Simulation summary

ordered In0.5Ga2.5BSb4 (space group R3m), under uniaxial strain of -3% in the [11-20] direction, other dimensions fixed; MACE-MPA-0+D3(BJ) (machine-learned potential); strain energy Es: 6.781 meV atom⁻¹; uniaxial stress (tension positive): -2.756 GPa
D022 Ni3Ta (space group I4/mmm), biaxially strained by +2.4% in the (100) plane, cell otherwise fixed; PET-OMat-S (machine-learned potential); strain energy Es: 19.98 meV atom⁻¹; average of the two in-plane principal stresses (tension taken as positive): 10.11 GPa
barium trisulfide (BaS3) (space group Aea2), uniaxial strain ε = +2.4% along [010]; OFR2; strain energy Es: 1.514 meV atom⁻¹; uniaxial stress (tension positive): 0.797 GPa
GaAl2In3Sb6 (space group P31m), +1.5% isotropic strain within the (0001) plane; r²SCAN; strain energy Es: 4.745 meV atom⁻¹; average of the two in-plane principal stresses (tension taken as positive): 1.539 GPa
Au3RbSi (space group R3m), +0.5% isotropic strain within the (11-20) plane; PET-OMat-S (machine-learned potential); strain energy Es: 0.298 meV atom⁻¹; average of the two in-plane principal stresses (tension taken as positive): 0.391 GPa
AlAgZr2 (space group P4/mmm), uniaxial strain ε = +1% along [110]; EAM (force field); strain energy Es: 0.140 meV atom⁻¹; uniaxial stress (tension positive): 0.227 GPa
AgCaSeCl (space group R-3m), +3% isotropic strain within the (0001) plane; r2SCAN+D3(BJ); strain energy Es: 7.452 meV atom⁻¹; average of the two in-plane principal stresses (tension taken as positive): 1.477 GPa
ordered Si0.5Ge0.5 (space group P4_322), uniaxial strain ε = +1.2% along [001]; r²SCAN; strain energy Es: 1.091 meV atom⁻¹; uniaxial stress (tension positive): 1.468 GPa
D022 TaPd3 (space group I4/mmm), -1.5% biaxial strain in the (001) plane; CHGNet 0.3.0 (machine-learned potential); strain energy Es: 2.845 meV atom⁻¹; average of the two in-plane principal stresses (tension taken as positive): -2.317 GPa
4H-silicon carbide (space group P6_3mc), -1% isotropic strain within the (11-20) plane; r²SCAN; strain energy Es: 3.836 meV atom⁻¹; average of the two in-plane principal stresses (tension taken as positive): -5.932 GPa
open-framework silicon (Si24), under +1.12% shear between [010] and [001]; SevenNet-0 (machine-learned potential); strain energy Es: 0.186 meV atom⁻¹; tangential stress: 0.242 GPa
ordered SnS0.4Te0.6 (space group Cm), -1% isotropic strain within the (001) plane; SevenNet-0 (machine-learned potential) (remark: doubtful: it relaxed to a cell whose proportions differ from the given one's by over 8%); strain energy Es: -3.713 meV atom⁻¹; average of the two in-plane principal stresses (tension taken as positive): -0.455 GPa